| crystal | case | method | remark | B···O separation of the attacked centre and the leaving atom [Å] | B···H separation of the attacked centre and the guest molecule's attacking atom [Å] | H–H separation between the attacking and transferring atoms of the molecule [Å] | O(leaving)–H(transferred) distance [Å] |
|---|---|---|---|---|---|---|---|
| borophosphosilicate glass (Si28B6P4O75, B:P:Si = 3:2:14) | reaction B-O + H2 → B-H + H-O of one molecule with one B-O bond, reacted state of one typical bond of 1.35 Å, first shell of 3 O around the attacked B and 1 B + 1 Si around the departing O, whose bond angle is 142° | r2SCAN+rVV10 | the glass is a bond-switching model | 2.32 | 1.19 | 3.20 | 0.97 |